[derived from a search for surface states (r²SCAN+rVV10)] CdAu2GeTe2Se2 in C2 (remark: may differ on a face or cut of like energy): share of the crystal's semilocal gap that the face keeps = 92 %
[PBEsol] Tl2Cu2SnS4 in Ibam, orthorhombic: net moment = 0.00 μB per atom